DFT results

With PW91, we obtain for IrCo2Al [No. 71] a density of states within about 0.2 eV of the Fermi energy of 1.010 states/eV per atom, an average v_F of 2.391 10⁵ m/s, an electron spin polarization in an energy window around E_F of -54.15 % and a maximum local spin moment of 1.595 μB.
With DFT (PBEsol), we obtain for Sn on the Sb site (site 2 of 2) in a sheet of GeSb2Se4 (1/8 substitution) (remark: doubtful) a total magnetic moment per cell of 0.006 μB and a maximum local spin moment of 0.000 μB.